AM05 gives ordered Ni<sub>2</sub>Si<sub>0.5</sub>Ge<sub>0.5</sub> (Pmn2<sub>1</sub>) a density of states within about 0.4 eV of the Fermi energy of 0.422 states/eV per atom. DFT (r2SCAN) gives TiRh<sub>4</sub>Zn<sub>2</sub>Ge (P4/mmm) (P4/mmm ordering, 67% unlike pairs) a density of states within about 0.4 eV of the Fermi energy of 0.375 states/eV per atom and a ΔE relative to the P4/mmm ordered structure (100% unlike pairs) of 20.58 meV per atom. DFT (LDA) gives Pt<sub>4</sub>NiAg (P4/mmm) (NSP calculation) a density of states within about 0.4 eV of the Fermi energy of 1.315 states/eV per atom. DFT (LDA) predicts that TiMo<sub>3</sub>S<sub>2</sub>Te<sub>6</sub> (P3m1) has a density of states within about 0.4 eV of the Fermi energy of 0.331 states/eV per atom. MS-B86bl predicts that RuZr<sub>5</sub>N<sub>5</sub> (C2/m) has a density of states within about 0.4 eV of the Fermi energy of 0.523 states/eV per atom. DFT-PBEsol predicts that Mg<sub>2</sub>PdO<sub>3</sub> (Immm) (remark: doubtful: a missing or small moment may come from starting with too little spin, or none) has a density of states within about 0.4 eV of the Fermi energy of 0.487 states/eV per atom. hybrid DFT (HSE06) predicts that LuMn<sub>6</sub>Se<sub>8</sub> (Fm-3m) (+1% [111] uniaxial strain) (remark: not the ground state) has a density of states within about 0.4 eV of the Fermi energy of 0.134 states/eV per atom, a spin polarisation of the electronic states near the Fermi level of 87.47 % and a largest local magnetic moment (spin contribution) of 4.460 μ_B. DFT (r2SCAN) gives Cu<sub>4</sub>Cd<sub>3</sub>PbBi<sub>4</sub> (P-43m) a density of states within about 0.4 eV of the Fermi energy of 0.333 states/eV per atom. r²SCAN+D3(BJ) predicts that SnAu<sub>2</sub>H<sub>8</sub> (P-1) (-1.6% [100] uniaxial strain) (remark: doubtful: the average over energy may be far from the value at the Fermi level itself, and can even change the other way) has a density of states within about 0.4 eV of the Fermi energy of 0.035 states/eV per atom. BLYP gives SnTe<sub>2</sub> (Pa-3) (remark: doubtful) a density of states within about 0.4 eV of the Fermi energy of 0.529 states/eV per atom. r²SCAN+D3(BJ) gives ordered ZrPtSe<sub>2.5</sub>Te<sub>1.5</sub> (P3m1) ((0001) biaxial strain, ε<sub>∥</sub> = +2.4%, ε<sub>⊥</sub> = 0) a density of states within about 0.4 eV of the Fermi energy of 0.314 states/eV per atom, a total energy per atom referenced to zero strain of 13.56 meV per atom and an average in-plane stress (tensile positive) of 3.540 GPa. HISS gives SrNb2O5 (Cmmm) a density of states within about 0.4 eV of the Fermi energy of 0.127 states/eV per atom. HISS gives ordered Hf<sub>2.5</sub>Ti<sub>0.5</sub>Rh<sub>4</sub>In (P2/m) a density of states within about 0.4 eV of the Fermi energy of 0.448 states/eV per atom. DFT (r2SCAN) gives Ti<sub>2</sub>CrCN<sub>2</sub> (Fmm2) (under an applied pressure of 8 GPa) a density of states within about 0.4 eV of the Fermi energy of 0.262 states/eV per atom and a largest local magnetic moment (spin contribution) of 2.234 μ_B. EV93 predicts that ordered Pb<sub>2</sub>HgSe<sub>1.5</sub>Te<sub>1.5</sub> (Cm) (under an applied pressure of 1.5 GPa) has a density of states within about 0.4 eV of the Fermi energy of 0.185 states/eV per atom. optB86b-vdW gives Fe2PdPtTe8 (C2/m) (+2% biaxial strain in the (001) plane) a density of states within about 0.4 eV of the Fermi energy of 0.736 states/eV per atom, a spin polarisation of the electronic states near the Fermi level of -35.38 % and a largest local magnetic moment (spin contribution) of 0.829 μ_B.